[DFT (PBEsol)] diffusion of the interstitial C along the Σ5 (310)[001] symmetric tilt grain boundary in θ-CuAl2 (remark: not checked against measurements; some host atoms leave their sites in the lowest form): energy of the defect at the boundary minus that of the same defect in bulk CuAl2 = -0.28 eV